## zinc-blende Si0.5Ge0.5 [F-43m]
r2SCAN results
volume: 21.4 Å³ per atom

## ordered Sn0.5Ge0.5O2 [Pmn2_1]
rigid-ion Morse (force field) results
volume: 10.6 Å³ per atom